Simulation summary

DFT (r2SCAN) gives the (0001) surface plane of LuScVFe3 [#186] a surface formation energy of 2.04 J m-2.
r2SCAN+rVV10 gives the (11-26) surface plane of Tb2OI2 [#166] a surface formation energy of 0.34 J m-2.
DFT (r2SCAN) predicts that the (11-26) surface plane of Li2Co [#166] has a surface formation energy of 0.39 J m-2.
DFT (r2SCAN) gives the (001) surface of Li7Nb12O24 [P-1] a surface formation energy of 0.45 J m-2.
r2SCAN+rVV10 gives the (41-50) surface plane of In13P11S3 [#143] (remark: may be polar) a surface formation energy of 0.79 J m-2.
DFT (r2SCAN) gives the (102) surface plane of Sr2MgGe2O7 melilite a surface formation energy of 1.07 J m-2.
DFT (PBEsol) predicts that the (100) surface plane of Mg2NiRh5Si2 [#127] has a surface formation energy of 1.89 J m-2.
DFT (r2SCAN) predicts that the (02-21) surface plane of Ca2MnAl3 [#166] has a surface formation energy of 1.08 J m-2.
DFT (r2SCAN) predicts that the (10-11) surface plane of NaAlTe2 [#152] has a surface formation energy of 0.32 J m-2.
DFT (r2SCAN) gives the (010) surface plane of NbCrSn4 [#22] a surface formation energy of 0.87 J m-2.
DFT (r2SCAN) gives the (12-3) surface plane of Ti6Ni5Ga [#2] a surface formation energy of 1.93 J m-2.
DFT (r2SCAN) predicts that the (001) surface of CaPdF4 [I4/mcm] has a surface formation energy of 0.54 J m-2.